[PBEsol on HSE06 geometries] α-quartz silicon dioxide, C substituting for O complexed with Sn substituting for Si, charge -1, spin 1/2, about C1 symmetry, nucleus: O with 2 Si at 1.60 to 1.61 Å, 3.22 Å from the atom with the most spin: isotropic hyperfine interaction with the oxygen-17 nucleus = -4.56 MHz, ¹⁷O dipolar hyperfine coupling T (A∥ = a_iso + 2T) = -1.08 MHz, oxygen-17 quadrupole coupling constant (QCC) = -5.15 MHz, ∫(ρ↑ − ρ↓) dV over the atom's Voronoi cell = 0.011 electrons
[PBE0-D3(BJ)//ωB97X-D3(BJ)] Cl⁻ production by DEA to gas-phase GeH₂Cl₂ with GeH₂Cl as the neutral fragment (remark: not checked against measurements): 0 K thermochemical threshold energy = 0.52 eV